Computed values

Y3Pd2Ga7 (R-3m) (on the lattice of Y3Pd2Al7) was studied in r2SCAN, where its calculated bandgap energy equals 0.00 eV.
Within MS-B86bl, SbB2NAs2 (Imm2) (at 1 GPa) is found to have a calculated bandgap energy of 0.00 eV.
Within r2SCAN+D3(BJ), BiAs7S12 (No. 6) (-0.8% isotropic strain within the (010) plane) is found to have a V/N of 22.1 Å3/atom.
Ag2SbOF5 (No. 44) was studied in PBEsol, where its CBM effective mass equals 0.52 m₀.
Within PBEsol, Mn2RuAuSb2 (No. 115) (under uniaxial strain of +2% in the [110] direction) is found to have a density of electronic states g(E) within roughly 0.2 eV on either side of the Fermi level of 0.510 states/eV per atom, a spin polarization near EF of 53.98 %, a largest local magnetic moment (spin contribution) of 3.591 μB, an E(ε) − E(0) of 1.350 meV/atom and a σ_uniaxial (tensile > 0) of 1.138 GPa.
Within BEEF-vdW, Mg2Al2S3Te2 (No. 164) is found to have a heat of formation of -1.04 eV per atom.
ordered Hf2.5Zr0.5CP (No. 38) ((100) in-plane biaxial strain of +3%, no out-of-plane cell relaxation) was studied in PBEsol, where its calculated bandgap energy equals 0.00 eV.
Within PBEsol, Cd4PbTe5 (No. 166) (at 1.5 GPa) (remark: doubtful) is found to have a density of electronic states g(E) within roughly 0.2 eV on either side of the Fermi level of 0.298 states/eV per atom.